Simulation summary

Compound; Space group; Theory; Remark; Energy of mixing from TiV2SnS8 and TiMo2SnS8 in the P2/m structure [meV/atom]
TiVMoSnS8; P2/m; LDA; doubtful: it includes the strain energy of another functional's geometry; 0.930